compound	space group	functional	result	observed
Hf2Mo3N6	P63/mcm	r2SCAN	density 9.88 g/cm^3; formation energy ΔEcp relative to the most competing phases 67 meV/atom; cohesive energy Ec 6.36 eV atom⁻¹; D(EF) 0.43 per eV per atom	-
AgSnBr3	R3c, no. 161	r2SCAN+rVV10	density 4.98 g/cm^3; formation energy ΔEcp relative to the most competing phases 39 meV/atom; cohesive energy Ec 2.85 eV atom⁻¹	-
beta-chromium orthophosphate	-	r2SCAN	density 3.95 g/cm^3; formation energy ΔEcp relative to the most competing phases -31 meV/atom; cohesive energy Ec 5.46 eV atom⁻¹	-
Ba2VSe4	P21/m, no. 11	r2SCAN+rVV10	density 5.06 g/cm^3; formation energy ΔEcp relative to the most competing phases 3 meV/atom; cohesive energy Ec 4.63 eV atom⁻¹	-
Pa2Ni9P	Immm	r2SCAN	density 10.85 g/cm^3; formation energy ΔEcp relative to the most competing phases -6 meV/atom; cohesive energy Ec 5.33 eV atom⁻¹; D(EF) 0.55 per eV per atom	-
Y6Pd16Al7	Fm-3m, no. 225	r2SCAN	density 8.01 g/cm^3; formation energy ΔEcp relative to the most competing phases 4 meV/atom; cohesive energy Ec 4.94 eV atom⁻¹; D(EF) 0.58 per eV per atom	-
Cu2NS4	C2/m	r2SCAN+rVV10	density 3.72 g/cm^3; formation energy ΔEcp relative to the most competing phases 68 meV/atom; cohesive energy Ec 3.75 eV atom⁻¹; D(EF) 0.33 per eV per atom	-
GaGe2Bi	I-42d, no. 122	r2SCAN+rVV10	density 6.49 g/cm^3; formation energy ΔEcp relative to the most competing phases 108 meV/atom; cohesive energy Ec 3.32 eV atom⁻¹; D(EF) 0.07 per eV per atom	-
ScTi8N11	P-1, no. 2	r2SCAN	density 4.59 g/cm^3; formation energy ΔEcp relative to the most competing phases 78 meV/atom; cohesive energy Ec 6.43 eV atom⁻¹; D(EF) 0.23 per eV per atom	-
V2O5	P4122	r2SCAN+U	density 2.47 g/cm^3	V2O5 (Pmmn): density 3.357 g/cm³
cesium vanadium trioxide	Pbcm, no. 57	r2SCAN	density 3.97 g/cm^3; formation energy ΔEcp relative to the most competing phases -24 meV/atom; cohesive energy Ec 5.33 eV atom⁻¹	-
CsSb4O6I	P6/mmm	r2SCAN	density 4.81 g/cm^3; formation energy ΔEcp relative to the most competing phases 21 meV/atom; cohesive energy Ec 3.85 eV atom⁻¹	-